Calculated properties

At the TASK level, a Ta_Sn center in SnSb2Te4 (space group R-3m, #166) (1-in-4 replacement) shows a total spin magnetic moment of the cell of 2.978 Bohr magnetons and a highest spin moment of any atom of 1.828 Bohr magnetons. At the MACE-MPA-0 (machine-learned potential) level, an As_Si center in FeSi2 (space group P4/mmm, #123) (1-in-16 replacement) shows a substitutional energy of 1.07 eV. At the MACE-MPA-0 (machine-learned potential) level, MnSn4Te4Se (space group I4, #79) shows a Debye characteristic temperature from elastic data of 181.5 K. According to r2SCAN+SOC, a (1 0 0) slab of Au2Ag3Zn6 (space group C2/m, #12) (12.5 Å thick film) (remark: doubtful) has a WF of 4.39 eV. At the r2SCAN+D3(BJ)-ATM level, a Ge_Sb center (site 2 of 2) in Ga2Al2As3Sb (space group Cm, #8) (1-in-6 replacement) shows a substitutional energy of 0.38 eV. According to HSEsol, a (1 1 0) slab of Y2ScInN4 (space group Pmm2, #25) (8.4 Å thick film) has a calculated bandgap energy of 1.03 eV. According to r2SCAN+rVV10+SOC, a K_Ba center in BaTa4O6 (space group P4/mmm, #123) (1-in-4 replacement) has a D(E) averaged from about 0.4 eV below to about 0.4 eV above EF of 0.181 states/eV per atom. At the r²SCAN level, the (311) surface of CaTl3 (space group Pm-3m) (7.2 Å film) shows a surface energy of 0.54 J m-2. At the HSE06 level, a (1 1 0) slab of Co2Ni2GeSi3 (space group Fmm2, #42) (4.4 Å thick film) shows a net magnetic moment μ of 0.33 μ_B/atom. According to r2SCAN+SOC, La2GaAl2Ge (space group P-6m2, #187) has a D(E) averaged from about 0.2 eV below to about 0.2 eV above EF of 0.405 states/eV per atom. According to PET-MAD-S 1.6 (machine-learned potential), a Ba_K center in KHgC2N2I (space group Cmcm, #63) (1-in-6 replacement) has a substitutional energy of -2.69 eV. At the PBE0 level, a Sb_B center in AgBC4N4 (space group P-43m, #215) (1-in-4 replacement) shows a calculated largest spacing between adjacent energy levels near the Fermi level of 5.269 eV and a calculated occupied-unoccupied gap of 5.269 eV.